First-principles data

- amorphous Al$_2$O$_3$ surface bearing 7.2 OH groups per nm², reaction O-H* + MoO2Cl2 → O-MoO2Cl* + HCl at a full inhibitor layer of hexafluoroacetylacetone (enol) (bound by Hhfac + OH* → C5HO2F6* + H2O; 2.7 per nm²), less one molecule per cell,, supercell area 1.11 nm², p$_{gas}$ = 10 Pa: transition-state theory on HSE06-D3(BJ)//r²SCAN+rVV10 (remark: not checked against measurements; one patch of a glass that a learned potential made; the slab has a lower form; with estimated vibrations) log₁₀ of the net reaction rate per surface site (s⁻¹) at 250 °C, side reactions ignored -2.9, log₁₀ of the net reaction rate per surface site (s⁻¹) at 400 °C, side reactions ignored -2.8, log₁₀ of the net reaction rate per surface site (s⁻¹) at 550 °C, side reactions ignored -2.7
- clean Ru(0001) surface, reaction HfCp(NMe2)3 → Hf(C5H5)(NMe2)2* + NMe2* (HfCp(NMe2)3 = (cyclopentadienyl)tris(dimethylamido)hafnium) at a full inhibitor layer of butylamine (bound by BuNH2 → C4H10N* + ½ H2; 2.5 per nm²), supercell area 1.57 nm², p$_{gas}$ = 10 Pa: transition-state theory on r²SCAN+rVV10 (remark: not checked against measurements; an unconfirmed saddle; the inhibitors move aside, over an unknown barrier; the product can fall back, so it assumes a further step that takes 1 s; with estimated vibrations) log₁₀ of the net reaction rate per surface site (s⁻¹) at 150 °C, side reactions ignored -22.4, log₁₀ of the net reaction rate per surface site (s⁻¹) at 250 °C, side reactions ignored -19.7, log₁₀ of the net reaction rate per surface site (s⁻¹) at 350 °C, side reactions ignored -19.6
- clean W(110) surface, reaction [C2H5O]* + MoOCl4 → Cl* + [C2H5O]MoOCl3 at a full inhibitor layer of ethanol (bound by EtOH → C2H5O* + ½ H2; 6.7 per nm²), supercell area 1.48 nm², p$_{gas}$ = 10 Pa: transition-state theory on optB88-vdW//r²SCAN+rVV10 (remark: not checked against measurements; a lower path may exist; each molecule is taken to wait as the bound ion; other bonds change too; the adsorbed precursor is ionized, so this holds only at about one per cell; with estimated vibrations) log₁₀ of the net reaction rate per surface site (s⁻¹) at 250 °C, side reactions ignored 1.3, log₁₀ of the net reaction rate per surface site (s⁻¹) at 400 °C, side reactions ignored 4.1, log₁₀ of the net reaction rate per surface site (s⁻¹) at 550 °C, side reactions ignored 4.1
- bare TiN(100) surface, reaction [C5H9O2]* + Ru(tmm)(CO)3 → [C5H9O2]Ru(tmm)(CO)2* + CO (Ru(tmm)(CO)3 = tricarbonyl(trimethylenemethane)ruthenium) at a full inhibitor layer of pivalic acid (bound by tBuCOOH → C5H9O2* + ½ H2; 3.9 per nm²), less one molecule per cell,, supercell area 1.78 nm², p$_{gas}$ = 10 Pa: transition-state theory on optB88-vdW//r²SCAN+rVV10 (remark: not checked against measurements; from a constrained structure, not a true saddle; the final products' energy is unknown; with estimated vibrations) log₁₀ of the net reaction rate per surface site (s⁻¹) at 150 °C, side reactions ignored -64.4, log₁₀ of the net reaction rate per surface site (s⁻¹) at 250 °C, side reactions ignored -52.5, log₁₀ of the net reaction rate per surface site (s⁻¹) at 350 °C, side reactions ignored -44.5
- bare amorphous HfO$_2$ substrate, reaction MoCl5 → MoCl4* + Cl*, supercell area 1.19 nm², p$_{gas}$ = 10 Pa: transition-state theory on r²SCAN+rVV10 (remark: this method missed its lab check on sticking probabilities; an upper limit; no saddle was found; one patch of a glass that a learned potential made) log₁₀ of the net reaction rate per surface site (s⁻¹) at 150 °C, side reactions ignored 4.2, log₁₀ of the net reaction rate per surface site (s⁻¹) at 250 °C, side reactions ignored 4.1, log₁₀ of the net reaction rate per surface site (s⁻¹) at 350 °C, side reactions ignored 4.1, log₁₀ of the net reaction rate per surface site (s⁻¹) at 450 °C, side reactions ignored 4.1
- a-Si$_3$N$_4$ with 4.3 NH$_2$/nm² and 4.3 NH/nm², reaction C2F3O2* + H2 → CF3COOH + H* at a full inhibitor layer of CF3COOH (bound by CF3COOH + NH2* → C2O2F3* + NH3; 3.4 per nm²), supercell area 1.16 nm², p$_{gas}$ = 10 Pa: transition-state theory on rev-vdW-DF2//r²SCAN+rVV10 (remark: r2SCAN+rVV10 missed its lab check on layers' densities and losses; its edge-sharing tetrahedra may be unusually reactive; one patch of a glass that a learned potential made; the loss may only thin the layer; the slab has a lower form) log₁₀ of the net reaction rate per surface site (s⁻¹) at 150 °C, side reactions ignored -19.8, log₁₀ of the net reaction rate per surface site (s⁻¹) at 250 °C, side reactions ignored -15.5, log₁₀ of the net reaction rate per surface site (s⁻¹) at 350 °C, side reactions ignored -12.7, log₁₀ of the net reaction rate per surface site (s⁻¹) at 450 °C, side reactions ignored -10.6
- Si(100)-(2×1), with one H on each dimer atom, reaction Si-H* + HfCpCl3 → Si-HfCl3* + CpH (HfCpCl3 = trichloro(cyclopentadienyl)hafnium), 1.18 nm² cell, gas at 10 Pa: transition-state theory on HSE06-D3(BJ)//r²SCAN+rVV10 (remark: r2SCAN+rVV10 missed its lab check on sticking probabilities; the saddle may be that of another motion; with estimated vibrations) log₁₀ of the net reaction rate per surface site (s⁻¹) at 150 °C, side reactions ignored -18.6, log₁₀ of the net reaction rate per surface site (s⁻¹) at 250 °C, side reactions ignored -15.4, log₁₀ of the net reaction rate per surface site (s⁻¹) at 350 °C, side reactions ignored -13.2, log₁₀ of the net reaction rate per surface site (s⁻¹) at 450 °C, side reactions ignored -11.6
- clean Cu(111) surface, reaction [C8H17S]* + Ru(tmm)(CO)3 → [C8H17S]Ru(tmm)(CO)2* + CO (Ru(tmm)(CO)3 = tricarbonyl(trimethylenemethane)ruthenium) at a full inhibitor layer of 1-octanethiol (bound by OctSH → C8H17S* + ½ H2; 6.1 per nm²), supercell area 1.48 nm², p$_{gas}$ = 10 Pa: transition-state theory on r²SCAN+rVV10 (remark: not checked against measurements; from a constrained structure, not a true saddle; the final products' energy is unknown; with estimated vibrations) log₁₀ of the net reaction rate per surface site (s⁻¹) at 150 °C, side reactions ignored -108.6, log₁₀ of the net reaction rate per surface site (s⁻¹) at 250 °C, side reactions ignored -88.0, log₁₀ of the net reaction rate per surface site (s⁻¹) at 350 °C, side reactions ignored -73.9
- La$_2$O$_3$(0001) (hexagonal, hydroxylated, 10.0 OH/nm²), reaction OH* + BuSH → SBu* + H2O (BuSH = butanethiol), supercell area 1.20 nm², p$_{gas}$ = 10 Pa: transition-state theory on r²SCAN+rVV10 (remark: this method missed its lab check on sticking probabilities; an upper limit; includes a rearrangement of the surface; no saddle was found; the slab has a lower form; the surface has many forms, and lower ones may exist) log₁₀ of the net reaction rate per surface site (s⁻¹) at 150 °C, side reactions ignored 4.4, log₁₀ of the net reaction rate per surface site (s⁻¹) at 250 °C, side reactions ignored 4.3, log₁₀ of the net reaction rate per surface site (s⁻¹) at 350 °C, side reactions ignored 4.1, log₁₀ of the net reaction rate per surface site (s⁻¹) at 450 °C, side reactions ignored 4.0
- Si0.5Ge0.5(100)-(2×1), with one H on each dimer atom, reaction aniline → NHPh* + H* (by N-H scission, opening one of the surface's Si-Ge bonds), 1.22 nm² cell, gas at 10 Pa: transition-state theory on rev-vdW-DF2//r²SCAN+rVV10 (remark: this method missed its lab check on sticking probabilities; one random arrangement of the alloy; the product can fall back, so it assumes a further step that takes 1 s) log₁₀ of the net reaction rate per surface site (s⁻¹) at 150 °C, side reactions ignored -8.3, log₁₀ of the net reaction rate per surface site (s⁻¹) at 250 °C, side reactions ignored -9.3, log₁₀ of the net reaction rate per surface site (s⁻¹) at 350 °C, side reactions ignored -9.9, log₁₀ of the net reaction rate per surface site (s⁻¹) at 450 °C, side reactions ignored -10.3
- amorphous MoO$_3$ with an OH density of 4.1 nm⁻², as a model of native Mo oxide, reaction O-H* + Ru(tmm)(CO)3 → O-Ru(CO)3(tmm·H)* (Ru(tmm)(CO)3 = tricarbonyl(trimethylenemethane)ruthenium) at a full inhibitor layer of (dimethylamino)trimethylsilane (bound by SiMe3(NMe2) + H* → SiC3H9* + C2H7N; 2.7 per nm²), supercell area 1.46 nm², p$_{gas}$ = 10 Pa: transition-state theory on HSE06-D3(BJ)//r²SCAN+rVV10 (remark: not checked against measurements; a higher saddle may lie on the way; a surface atom is drawn up, over an unknown barrier; an unconfirmed saddle; one patch of a glass that a learned potential made; the product can fall back, so it assumes a further step that takes 1 s; with estimated vibrations) log₁₀ of the net reaction rate per surface site (s⁻¹) at 150 °C, side reactions ignored -16.2, log₁₀ of the net reaction rate per surface site (s⁻¹) at 250 °C, side reactions ignored -15.6, log₁₀ of the net reaction rate per surface site (s⁻¹) at 350 °C, side reactions ignored -15.2
- clean Pt(111) surface, reaction MoCl5 → MoCl4* + Cl* at a full inhibitor layer of acetylacetone (enol) (bound by Hacac → C5H7O2* + ½ H2; 2.4 per nm²), less one molecule per cell,, supercell area 1.67 nm², p$_{gas}$ = 10 Pa: transition-state theory on optB88-vdW//r²SCAN+rVV10 (remark: not checked against measurements; its electronic state is in doubt; the product can fall back, so it assumes a further step that takes 1 s; with estimated vibrations) log₁₀ of the net reaction rate per surface site (s⁻¹) at 250 °C, side reactions ignored -0.3, log₁₀ of the net reaction rate per surface site (s⁻¹) at 400 °C, side reactions ignored -0.1, log₁₀ of the net reaction rate per surface site (s⁻¹) at 550 °C, side reactions ignored -0.3
- methyl-functionalized amorphous SiO$_2$ (model of SiOCH) with 2.8 Si-CH$_3$/nm² and 1.4 OH/nm², reaction [C7H5O2]* + Ru(EtCp)2 → EtCp* + [C7H5O2]Ru(EtCp) (Ru(EtCp)2 = bis(ethylcyclopentadienyl)ruthenium) at a full inhibitor layer of benzoic acid (bound by PhCOOH + OH* → C7H5O2* + H2O; 0.7 per nm²), supercell area 1.45 nm², p$_{gas}$ = 10 Pa: transition-state theory on rev-vdW-DF2//r²SCAN+rVV10 (remark: not checked against measurements; a higher saddle may lie on the way; from a constrained structure, not a true saddle; one patch of a glass that a learned potential made; the slab may have a lower form; with estimated vibrations) log₁₀ of the net reaction rate per surface site (s⁻¹) at 150 °C, side reactions ignored -39.9, log₁₀ of the net reaction rate per surface site (s⁻¹) at 250 °C, side reactions ignored -32.5, log₁₀ of the net reaction rate per surface site (s⁻¹) at 350 °C, side reactions ignored -27.5
- amorphous TiO$_2$ surface bearing 4.1 OH groups per nm², reaction O-H* + Ru(PhEt)(Et-chd) → O-Ru(Et-chd)(PhEt·H)* (Ru(PhEt)(Et-chd) = (1-ethyl-1,4-cyclohexadiene)(ethylbenzene)ruthenium), supercell area 1.46 nm², p$_{gas}$ = 10 Pa: transition-state theory on rev-vdW-DF2//r²SCAN+rVV10 (remark: this method missed its lab check on sticking probabilities; a higher saddle may lie on the way; a lower path may exist; crowded by its periodic images; one patch of a glass that a learned potential made; the product can fall back, so it assumes a further step that takes 1 s; the saddle covers only part of the step; with estimated vibrations) log₁₀ of the net reaction rate per surface site (s⁻¹) at 150 °C, side reactions ignored -5.9, log₁₀ of the net reaction rate per surface site (s⁻¹) at 250 °C, side reactions ignored -7.8, log₁₀ of the net reaction rate per surface site (s⁻¹) at 350 °C, side reactions ignored -9.2, log₁₀ of the net reaction rate per surface site (s⁻¹) at 450 °C, side reactions ignored -10.1
- clean Mo(110) surface, reaction Mo(NMe2)4 → Mo(NMe2)3* + NMe2* (Mo(NMe2)4 = tetrakis(dimethylamido)molybdenum) at a full inhibitor layer of acetic acid (bound by AcOH → C2H3O* + O* + ½ H2; 3.9 per nm²), less one molecule per cell,, supercell area 1.54 nm², p$_{gas}$ = 10 Pa: transition-state theory on r²SCAN+rVV10 (remark: not checked against measurements; each molecule is taken to wait as the bound ion; the adsorbed precursor is ionized, so this holds only at about one per cell; the product can fall back, so it assumes a further step that takes 1 s; with estimated vibrations) log₁₀ of the net reaction rate per surface site (s⁻¹) at 150 °C, side reactions ignored 3.4, log₁₀ of the net reaction rate per surface site (s⁻¹) at 250 °C, side reactions ignored 2.0, log₁₀ of the net reaction rate per surface site (s⁻¹) at 350 °C, side reactions ignored -0.8
- amorphous InGaZnO4 with 6.9 OH per nm², reaction O-H* + Hf(NMe2)4 → O-Hf(NMe2)3* + HNMe2 (Hf(NMe2)4 = tetrakis(dimethylamido)hafnium) at a full inhibitor layer of (dimethylamino)trimethylsilane (bound by SiMe3(NMe2) + H* → SiC3H9* + C2H7N; 3.4 per nm²), less one molecule per cell,, 1.16 nm² cell, gas at 10 Pa: transition-state theory on optB88-vdW//r²SCAN+rVV10 (remark: not checked against measurements; one patch of a glass that a learned potential made; the slab has a lower form; with estimated vibrations) log₁₀ of the net reaction rate per surface site (s⁻¹) at 150 °C, side reactions ignored -8.6, log₁₀ of the net reaction rate per surface site (s⁻¹) at 250 °C, side reactions ignored -8.3, log₁₀ of the net reaction rate per surface site (s⁻¹) at 350 °C, side reactions ignored -8.0